Simulation summary

MACE-MPA-0 (machine-learned potential) gives C_N (next to 3 Al and 1 Ga) in GaAlNP [Pm, no. 6] (1/8 substitution) a substitution energy of 2.00 eV. LDA predicts that Ga_In (next to 3 N and 1 P) in In2PN [P3m1, no. 156] (1/18 substitution) (remark: doubtful: it includes the strain energy of another functional's geometry) has a substitution energy of 0.07 eV. PBE predicts that Ga_Ge in PtPdGeSi [P21/m, no. 11] (1/8 substitution) has a substitution energy of -0.55 eV. r2SCAN+D4 gives Al substituting for Si (site 2 of 2) in 4H-SiC [P63mc] (1 in 16) a substitution energy of 1.77 eV. PBEsol predicts that O_N in Zr2CN [R-3m, no. 166] (1/7 substitution) has a substitution energy of -1.85 eV. RPBE predicts that S_N in ordered Sc0.5Ga0.5N [R-3m, no. 166] (1/14 substitution) (remark: doubtful: it includes the strain energy of another functional's geometry) has a substitution energy of 1.77 eV. PW91 predicts that Al_Ge (next to 3 Ge and 1 Si) in Ge2Si [C2/m, no. 12] (biaxial ε_∥ = +0.5% in (001) ({311} in cubic indices), 1/24 substitution) (remark: doubtful: it includes the strain energy of another functional's geometry) has a substitution energy of 0.21 eV. rVV10 predicts that Bi_Te (site 4 of 4) in ordered Sn0.2Ge0.8S0.2Te0.8 [Cm, no. 8] (1/12 substitution) has a substitution energy of 0.99 eV. PBE+D3(BJ) predicts that As_Se (site 1 of 3) in ordered In0.25Ga0.75Se0.75S0.25 [P3m1, no. 156] (1/12 substitution) has a substitution energy of 1.48 eV. MACE-MPA-0 (machine-learned potential) gives Al_Ni in Mn3Ni3AsP2 [P-6, no. 174] (1/9 substitution) (remark: not the ground state) a substitution energy of 1.18 eV. PW91 gives Bi_Se in pyrite-type OsSe2 (1/16 substitution) (remark: doubtful: it includes the strain energy of another functional's geometry) a substitution energy of 2.06 eV. PBEsol predicts that B_Al in CoNi3Al4 [Im-3m, no. 229] (1/16 substitution) has a substitution energy of 2.13 eV. PET-OMat-S (machine-learned potential) predicts that Cd_Ga (site 2 of 2) in ordered In0.4Ga0.4Al0.2Sb [C2, no. 5] (1/6 substitution) has a substitution energy of 0.35 eV. MACE-MPA-0+D3(BJ) (machine-learned potential) predicts that Er_Al (site 1 of 3) in Al6P2NAs3 [P31m, no. 157] (1/18 substitution) has a substitution energy of -0.56 eV. PBE+D3(BJ) predicts that P_S in ZnS [R3m, no. 160] (doped at 1 in 16, biaxially strained by -1% in the (111) plane) (remark: doubtful: it includes the strain energy of another functional's geometry) has a substitution energy of 2.56 eV. rev-vdW-DF2 gives Mg_Na in NaCuO2 [C2/m, no. 12] (1/12 substitution) (remark: doubtful: it includes the strain energy of another functional's geometry) a substitution energy of -1.77 eV. PBEsol gives Ga_Sn in ordered Sn0.25Si0.75 [P3m1, no. 156] (1/9 substitution) a substitution energy of -0.36 eV. PET-OMAD-S (machine-learned potential) predicts that As_Te in ordered Cd0.5Hg0.5Te [P-4m2, no. 115] (1/16 substitution) has a substitution energy of 0.89 eV. r2SCAN predicts that Si_Bi in β-Bi2Ti4O11 (1/4 substitution) (remark: doubtful: it includes the strain energy of another functional's geometry) has a substitution energy of -0.81 eV. optB88-vdW predicts that Sb substituting for Se (site 3 of 6) in WMoTeSe3 [P1] (1 in 12) (remark: doubtful: it includes the strain energy of another functional's geometry) has a substitution energy of 1.87 eV. PBEsol predicts that Hf_Zr in ZrWC2 [R-3m, no. 166] (1/7 substitution) (remark: doubtful) has a substitution energy of -0.16 eV. MACE-MPA-0 (machine-learned potential) predicts that Hf_Y in YScInN3 [Imm2, no. 44] (1/5 substitution) has a substitution energy of -0.75 eV. PBEsol predicts that Cd_Ir in LaIrGe [I41md, no. 109] (1/10 substitution) has a substitution energy of 0.80 eV. MACE-MPA-0 (machine-learned potential) predicts that N_C in TiTaC2 [R-3m, no. 166] (1/14 substitution) has a substitution energy of -1.31 eV. LDA gives Hg_In in fcc In (1/27 substitution) a substitution energy of -0.02 eV. LDA predicts that Sb_Te (3-fold site) in GeBi2Te4 [R-3m, no. 166] (1/16 substitution) (remark: doubtful: it includes the strain energy of another functional's geometry) has a substitution energy of 0.60 eV. MACE-MPA-0 (machine-learned potential) gives Sb_Mg (next to 1 S and 3 Se) in Mg3SSeTe [P3m1, no. 156] (1/12 substitution) a substitution energy of 3.57 eV. PBE gives substitutional vanadium on the Mo site in MoP2 [P63/mmc, no. 194] (1/8 substitution) a substitution energy of 0.07 eV. RPBE predicts that In_Bi in Li2MgBi [P4/mmm, no. 123] (1/8 substitution) (remark: doubtful: it includes the strain energy of another functional's geometry) has a substitution energy of 0.84 eV. PBEsol predicts that Sn_Al in ordered Ga0.5Al0.5P0.5As0.5 [R3m, no. 160] (1/7 substitution) has a substitution energy of 1.80 eV. PBE gives Sb_Si in tetragonal Pt2Si (1/8 substitution) (remark: doubtful: it includes the strain energy of another functional's geometry) a substitution energy of 2.34 eV. r2SCAN+D3(BJ)-ATM predicts that Cd_Al (site 1 of 2) in ordered AlTa0.5Nb0.5O4 [Cm, no. 8] (1/6 substitution) (remark: doubtful: it includes the strain energy of another functional's geometry) has a substitution energy of 7.98 eV.